Simulation summary

Q: What does r2SCAN+U give for CrP<sub>2</sub>O<sub>7</sub> (C2)?
A: The average Bader volume of Cr is 6.7 Å3, the average Bader volume of P is 2.7 Å3 and the average Bader volume of O is 13.8 Å3.

Task: estimate the r2SCAN+U+rVV10 result for the cesium copper zinc chloride Cs<sub>2</sub>CuZnCl<sub>6</sub> (I4/mmm).
Answer: average Bader volume of Cs 34.2 Å3, average Bader volume of Cu 11.5 Å3, average Bader volume of Zn 11.2 Å3 and average Bader volume of Cl 27.8 Å3

Q: What does r2SCAN+U give for K<sub>3</sub>PuO<sub>4</sub>(OH)<sub>2</sub>·2H<sub>2</sub>O (P2<sub>1</sub>/c)?
A: The average Bader volume of K is 19.1 Å3, the average Bader volume of Pu is 13.6 Å3, the average Bader volume of O is 16.9 Å3 and the average Bader volume of H is 1.8 Å3.

Q: What does r2SCAN give for intermetallic Hf<sub>3</sub>Ru<sub>2</sub>Pt (P4/mmm)?
A: The average Bader volume of Hf is 12.9 Å3, the average Bader volume of Ru is 21.1 Å3 and the average Bader volume of Pt is 22.9 Å3.